{"compound": "tetragonal manganese disilicide", "space_group": "#140", "system": "As dopant on a Si site, substitution level 1/16", "method": "PBE", "D(E) averaged from about 0.4 eV below to about 0.4 eV above EF [states/eV per atom]": 0.699}
{"compound": "hexagonal Mo1 N2 Nb1", "space_group": "#187", "method": "r2SCAN", "D(E) averaged from about 0.4 eV below to about 0.4 eV above EF [states/eV per atom]": 0.399}
{"compound": "orthorhombic Hf2 O8 Ta1 Zr1", "space_group": "#38", "method": "r2SCAN", "remark": "doubtful", "D(E) averaged from about 0.4 eV below to about 0.4 eV above EF [states/eV per atom]": 0.321}
{"compound": "rhombohedral Ag3 Co3 Sn2", "space_group": "#166", "method": "PBE", "D(E) averaged from about 0.4 eV below to about 0.4 eV above EF [states/eV per atom]": 0.799, "spin polarisation near the Fermi level [%]": -54.35, "largest on-site spin moment [μ_B]": 1.667}
{"compound": "monoclinic Pd1 S3 Se3 Ta2", "space_group": "#8", "system": "neutral vacancy on the S sublattice (site 3 of 3), periodic cell with 27 atoms", "method": "PBE+D3(BJ)", "D(E) averaged from about 0.4 eV below to about 0.4 eV above EF [states/eV per atom]": 0.204}
{"compound": "rhombohedral Ge1 Si7", "space_group": "#146", "method": "MS2", "D(E) averaged from about 0.4 eV below to about 0.4 eV above EF [states/eV per atom]": 0.054}
{"compound": "CaCu5-type YNi5", "system": "Hf dopant on an Y site, substitution level 1/6", "method": "LDA", "D(E) averaged from about 0.4 eV below to about 0.4 eV above EF [states/eV per atom]": 1.217, "spin polarisation near the Fermi level [%]": -7.84, "largest on-site spin moment [μ_B]": 0.113}
{"compound": "tetragonal Hf3 N4 Zr1", "space_group": "#139", "system": "neutral C interstitial, periodic cell with 32 atoms", "method": "WC", "D(E) averaged from about 0.4 eV below to about 0.4 eV above EF [states/eV per atom]": 0.282}
{"compound": "orthorhombic La1 Mn1 Si2", "space_group": "#63", "system": "neutral vacancy on the Si sublattice (3-fold site), periodic cell with 32 atoms", "method": "PBEsol", "D(E) averaged from about 0.4 eV below to about 0.4 eV above EF [states/eV per atom]": 0.584, "spin polarisation near the Fermi level [%]": -22.06, "total magnetic moment per cell [μ_B]": 14.53, "largest on-site spin moment [μ_B]": 1.791}
{"compound": "monoclinic As1 Nb2 P5 Ta3 V1", "space_group": "#8", "method": "PBE", "D(E) averaged from about 0.4 eV below to about 0.4 eV above EF [states/eV per atom]": 0.261}
{"compound": "hexagonal Hf1 Mo1 N2", "space_group": "#187", "method": "PBEsol", "D(E) averaged from about 0.4 eV below to about 0.4 eV above EF [states/eV per atom]": 0.543}
{"compound": "tetragonal Nb1 O6 Sr2 Ti1", "space_group": "#123", "system": "neutral vacancy on the Sr sublattice, periodic cell with 30 atoms", "method": "LDA", "D(E) averaged from about 0.4 eV below to about 0.4 eV above EF [states/eV per atom]": 0.125}
{"compound": "Ti3HfCN3", "space_group": "R3m", "system": "neutral Hf vacancy, 32-atom cell", "method": "optB88-vdW", "D(E) averaged from about 0.4 eV below to about 0.4 eV above EF [states/eV per atom]": 0.333}
{"compound": "hexagonal B1 Pt2", "space_group": "#194", "system": "Ir dopant on a Pt site, 25% Ir doping", "method": "r2SCAN", "D(E) averaged from about 0.4 eV below to about 0.4 eV above EF [states/eV per atom]": 0.474}
{"compound": "hexagonal tantalum nitride", "space_group": "#194", "system": "S dopant on a N site, 25% S doping", "method": "r2SCAN", "D(E) averaged from about 0.4 eV below to about 0.4 eV above EF [states/eV per atom]": 0.328}
{"compound": "trigonal Mo5 N8 W3", "space_group": "#156", "system": "O dopant on a N site (site 5 of 8), 12.5% O doping", "method": "SCAN", "D(E) averaged from about 0.4 eV below to about 0.4 eV above EF [states/eV per atom]": 0.426}
{"compound": "cubic chromium", "space_group": "#229", "system": "substitutional Ti, 3.12% Ti doping", "method": "PBE", "D(E) averaged from about 0.4 eV below to about 0.4 eV above EF [states/eV per atom]": 0.720}
{"compound": "Pt5HgP", "space_group": "P4/mmm", "method": "AM05", "D(E) averaged from about 0.4 eV below to about 0.4 eV above EF [states/eV per atom]": 0.479}
{"compound": "tetragonal Ge1 Sn1", "space_group": "#119", "system": "As dopant on a Ge site, 25% As doping, +1.5% biaxial strain in the (001) plane", "method": "PBEsol", "D(E) averaged from about 0.4 eV below to about 0.4 eV above EF [states/eV per atom]": 0.325}
{"compound": "tetragonal Ge2 Hf3", "space_group": "#127", "system": "neutral vacancy on the Hf sublattice (6-fold site), periodic cell with 30 atoms", "method": "PBE", "D(E) averaged from about 0.4 eV below to about 0.4 eV above EF [states/eV per atom]": 0.609}
{"compound": "rhombohedral C2 Si1 Ta1", "space_group": "#160", "system": "neutral vacancy on the Ta sublattice, periodic cell with 28 atoms", "method": "PBEsol", "D(E) averaged from about 0.4 eV below to about 0.4 eV above EF [states/eV per atom]": 0.245}
{"compound": "ThSc3", "space_group": "Pm-3m", "method": "r²SCAN+rVV10", "remark": "doubtful", "D(E) averaged from about 0.4 eV below to about 0.4 eV above EF [states/eV per atom]": 1.375, "ΔE_mix vs. Fm-3m Th and Fm-3m Sc [meV per atom]": -20.74}
{"compound": "tetragonal Au3 Pd1", "space_group": "#139", "system": "neutral O interstitial, periodic cell with 32 atoms", "method": "PBEsol", "D(E) averaged from about 0.4 eV below to about 0.4 eV above EF [states/eV per atom]": 0.361}
{"compound": "orthorhombic Ge1 Si3 W2", "space_group": "#65", "system": "Mo dopant on a W site (next to 10 Si), substitution level 1/8", "method": "PBEsol", "D(E) averaged from about 0.4 eV below to about 0.4 eV above EF [states/eV per atom]": 0.163}